Crystal	Space group	System	Theory	Remark	Result
Ti8Co7Ir	I4/mmm	external pressure of 4 GPa	r²SCAN	-	near-Fermi-level density of states (DOS, window half-width ≈ 0.4 eV) 0.650 states/eV per atom; DOS spin polarization near EF 65.49 %; max. atomic spin moment ms 1.455 μ_B
TiMo3Se5Te3	Cm	-	r2SCAN+D3(BJ)	-	near-Fermi-level density of states (DOS, window half-width ≈ 0.4 eV) 0.365 states/eV per atom
VSi2C3	P3m1	external pressure of 6 GPa	r²SCAN	-	near-Fermi-level density of states (DOS, window half-width ≈ 0.4 eV) 0.224 states/eV per atom
CaCo2Ge2	I4/mmm	-	LDA	-	near-Fermi-level density of states (DOS, window half-width ≈ 0.4 eV) 0.566 states/eV per atom
Ti2RuNi2Si5	I4mm	ordered I4mm structure with 69% unlike-atom pairs	GGA-PBEsol	-	near-Fermi-level density of states (DOS, window half-width ≈ 0.4 eV) 0.492 states/eV per atom; shear modulus (VRH average) 48.84 GPa; Hill-averaged Young's modulus 134.2 GPa; frequency of the highest optical mode at Γ in the computed cell 406.8 cm⁻¹; total energy with respect to the P4/mmm-ordered phase 9.279 meV per atom; isotropic Poisson ratio (VRH) 0.373
Sc2HfNiCu2Al3	Amm2	-	GGA-PBEsol	-	near-Fermi-level density of states (DOS, window half-width ≈ 0.4 eV) 0.539 states/eV per atom
Na3Ag3Zn2NiO6	P31m	-	GGA-PBEsol	doubtful: the average over energy may be far from the value at the Fermi level itself, and can even change the other way	near-Fermi-level density of states (DOS, window half-width ≈ 0.4 eV) 0.360 states/eV per atom
CrTa4NbGe6	P2/m	-	GGA-PBEsol	-	near-Fermi-level density of states (DOS, window half-width ≈ 0.4 eV) 0.647 states/eV per atom; DOS spin polarization near EF 8.29 %; shear modulus (VRH average) 52.06 GPa; Hill-averaged Young's modulus 139.7 GPa; max. atomic spin moment ms 2.594 μ_B; isotropic Poisson ratio (VRH) 0.342
TiV15	Pm-3m	-	r²SCAN	-	near-Fermi-level density of states (DOS, window half-width ≈ 0.4 eV) 1.621 states/eV per atom
CoPt3Al12	P4/mmm	(001) in-plane biaxial strain of -2.25%	GGA-PBEsol	-	near-Fermi-level density of states (DOS, window half-width ≈ 0.4 eV) 0.406 states/eV per atom; direction-averaged in-plane stress σip (positive for tension) -6.802 GPa
Sc3CoAg2	Cmmm	-	LDA	-	near-Fermi-level density of states (DOS, window half-width ≈ 0.4 eV) 0.769 states/eV per atom
HfMoZr4N6	Pm	uniaxially strained by +2.4% along [001]	r²SCAN	-	near-Fermi-level density of states (DOS, window half-width ≈ 0.4 eV) 0.316 states/eV per atom; strain energy per atom 6.511 meV per atom; stress along the uniaxial loading direction (positive for tension) 7.552 GPa
Ba3HfZr2Sb6	C2/m	-	GGA-PBEsol	-	near-Fermi-level density of states (DOS, window half-width ≈ 0.4 eV) 0.304 states/eV per atom; shear modulus (VRH average) 26.81 GPa; Hill-averaged Young's modulus 69.11 GPa; isotropic Poisson ratio (VRH) 0.289; longitudinal sound velocity vl (polycrystalline) 3.668 km s⁻¹; vt (polycrystal) 1.999 km s⁻¹
Si2AsP	Amm2	using the Ge2AsP cell parameters	r²SCAN	-	near-Fermi-level density of states (DOS, window half-width ≈ 0.4 eV) 0.207 states/eV per atom
Ni6Pd2Sn3Sb	Pmm2	under uniaxial strain of +1% in the [001] direction, other dimensions fixed	GGA-PBEsol	-	near-Fermi-level density of states (DOS, window half-width ≈ 0.4 eV) 0.659 states/eV per atom; strain energy per atom 1.115 meV per atom; stress along the uniaxial loading direction (positive for tension) 2.192 GPa
MnIrZn4	C2/m	-	r²SCAN	-	near-Fermi-level density of states (DOS, window half-width ≈ 0.4 eV) 0.225 states/eV per atom; max. atomic spin moment ms 3.996 μ_B